{"compound": "15R-ZnS", "system": "Ag_Zn (site 4 of 5), substituted fraction x = 1/15", "method": "DFT (r2SCAN)", "substitutional energy [eV]": 2.6}
{"compound": "Ca2RhNi3Sb4", "space_group": "C222, No. 21", "system": "Fe_Ni (4-fold site), substituted fraction x = 1/9", "method": "DFT (PBEsol)", "substitutional energy [eV]": 0.5}
{"compound": "Ag5Al3", "space_group": "R3m, No. 160", "system": "Cd_Ag (site 4 of 5), substituted fraction x = 1/20", "method": "MS1", "remark": "doubtful: it includes the strain energy of another functional's geometry", "substitutional energy [eV]": 0.1}
{"compound": "wolframite-type ScTaO4", "space_group": "P2/c", "system": "Bi substituting for Ta, 1 in 4", "method": "DFT (PBEsol)", "substitutional energy [eV]": 7.6}
{"compound": "MgPb2Se3", "space_group": "P-3m1, No. 164", "system": "S_Se (site 3 of 4), substituted fraction x = 1/18", "method": "SevenNet-l3i5 (machine-learned potential)", "substitutional energy [eV]": 0.0}
{"compound": "hexagonal MnCoGe", "system": "Al_Ge, substituted fraction x = 1/12", "method": "DFT (r2SCAN)", "substitutional energy [eV]": -0.3}
{"compound": "YCuO3", "space_group": "Pbcm, No. 57", "system": "N_O (next to 2 Cu), substituted fraction x = 1/24", "method": "DFT-LDA", "remark": "doubtful: it includes the strain energy of another functional's geometry", "substitutional energy [eV]": 4.0}
{"compound": "Mo3Ni", "space_group": "Pm-3n, No. 223", "system": "Pd_Ni, substituted fraction x = 1/8", "method": "SevenNet-l3i5 (machine-learned potential)", "substitutional energy [eV]": 0.6}
{"compound": "NbS", "space_group": "P-3m1, No. 164", "system": "Bi_Nb, substituted fraction x = 1/18", "method": "WC", "remark": "doubtful: it includes the strain energy of another functional's geometry", "substitutional energy [eV]": 4.6}
{"compound": "Al4HfZr2C6", "space_group": "R3m, No. 160", "system": "In_Al (site 2 of 4), substituted fraction x = 1/16", "method": "SevenNet-0 (machine-learned potential)", "substitutional energy [eV]": 2.1}
{"compound": "Ba2MgO3", "space_group": "C2/c, No. 15", "system": "S_O (site 1 of 4), substituted fraction x = 1/12", "method": "DFT (r2SCAN)", "substitutional energy [eV]": 2.3}
{"compound": "NaBeAs", "space_group": "P6_3/mmc, No. 194", "system": "Zn_Na, substituted fraction x = 1/8", "method": "DFT (r2SCAN)", "substitutional energy [eV]": 2.4}
{"compound": "ordered Cd0.25Hg0.25Zn0.5S", "space_group": "Pm, No. 6", "system": "Al_Cd, substituted fraction x = 1/4", "method": "r²SCAN+rVV10", "remark": "doubtful: it includes the strain energy of another functional's geometry", "substitutional energy [eV]": -0.2}
{"compound": "Nb5V", "space_group": "C2/m, No. 12", "system": "Hf_Nb (site 3 of 3), substituted fraction x = 1/20", "method": "hybrid DFT (HSE06)", "substitutional energy [eV]": 0.5}
{"compound": "SnGe8C", "space_group": "Cm, No. 8", "system": "In_Ge (site 4 of 8), substituted fraction x = 1/24", "method": "DFT (r2SCAN)", "substitutional energy [eV]": 0.7}
{"compound": "BaNbP2O8", "space_group": "C2/m", "system": "Cl substituting for O (site 2 of 3), 1 in 24", "method": "MACE-MPA-0 (machine-learned potential)", "substitutional energy [eV]": 3.1}
{"compound": "Sc3SnO", "space_group": "C2/m, No. 12", "system": "Bi_Sn, substituted fraction x = 1/6", "method": "DFT (PBEsol)", "substitutional energy [eV]": 0.8}
{"compound": "fluorite-type PtSn2", "space_group": "Fm-3m, No. 225", "system": "Cr_Pt, substituted fraction x = 1/8", "method": "DFT (r2SCAN)", "substitutional energy [eV]": 1.7}
{"compound": "CuZn8", "space_group": "I4/mmm, No. 139", "system": "Ga_Zn (next to 2 Cu and 10 Zn), substituted fraction x = 1/24", "method": "SevenNet-l3i5 (machine-learned potential)", "substitutional energy [eV]": 0.1}
{"compound": "ordered La3In0.75Ga0.25", "space_group": "P4/mmm, No. 123", "system": "Zr_La (site 3 of 5), substituted fraction x = 1/24", "method": "PET-OMat-S (machine-learned potential)", "substitutional energy [eV]": 0.5}
{"compound": "HfTi3O8", "space_group": "Immm", "system": "F substituting for O (site 2 of 3), 1 in 32", "method": "SevenNet-0 (machine-learned potential)", "substitutional energy [eV]": -1.1}
{"compound": "ordered In0.5Al0.5S", "space_group": "Ima2, No. 46", "system": "Sn_Al, substituted fraction x = 1/8", "method": "DFT (PBEsol)", "substitutional energy [eV]": 2.7}
{"compound": "Zr5Sb3As", "space_group": "P6_3/mcm, No. 193", "system": "Pb_Sb, substituted fraction x = 1/12", "method": "r²SCAN+SOC", "remark": "doubtful: it includes the strain energy of another functional's geometry", "substitutional energy [eV]": 0.7}
{"compound": "LaIrAl2", "space_group": "R3m", "system": "Co substituting for Ir, 1 in 16", "method": "rev-vdW-DF2", "remark": "doubtful: it includes the strain energy of another functional's geometry", "substitutional energy [eV]": 1.3}
{"compound": "tetragonal SrMoO4", "system": "Al_Mo, substituted fraction x = 1/4", "method": "DFT (PBEsol)", "remark": "doubtful: it relaxed to a cell whose proportions differ from the given one's by over 8%", "substitutional energy [eV]": 5.6}
{"compound": "Ga5Al2Sb7", "space_group": "Cm, No. 8", "system": "Sn_Ga (site 5 of 5), substituted fraction x = 1/15", "method": "DFT-LDA", "remark": "doubtful: it includes the strain energy of another functional's geometry", "substitutional energy [eV]": 0.8}
{"compound": "IrGe2", "space_group": "Fm-3m", "system": "Si substituting for Ge, 1 in 16", "method": "hybrid DFT (HSE06)", "substitutional energy [eV]": -0.3}
{"compound": "Cd3ZnTe4", "space_group": "Pm", "system": "In substituting for Cd (site 1 of 3), 1 in 12", "method": "hybrid DFT (HSE06)", "remark": "doubtful", "substitutional energy [eV]": 1.3}
{"compound": "NbPt2", "space_group": "Immm, No. 71", "system": "Pb_Pt, substituted fraction x = 1/18", "method": "DFT (r2SCAN)", "substitutional energy [eV]": 2.2}
{"compound": "Zr2Si", "space_group": "I4/mcm, No. 140", "system": "Ru_Si, substituted fraction x = 1/8", "method": "r²SCAN-L", "remark": "doubtful: it includes the strain energy of another functional's geometry", "substitutional energy [eV]": 1.7}
{"compound": "Ba2Nb5O9", "space_group": "P4/mmm, No. 123", "system": "In_Nb (5-fold site), substituted fraction x = 1/10", "method": "rev-vdW-DF2", "remark": "doubtful: it includes the strain energy of another functional's geometry", "substitutional energy [eV]": 3.0}
{"compound": "1T-VSe2", "space_group": "P-3m1, No. 164", "system": "Br_Se, substituted fraction x = 1/18", "method": "r²SCAN+D3(BJ)", "remark": "doubtful: it includes the strain energy of another functional's geometry", "substitutional energy [eV]": -0.7}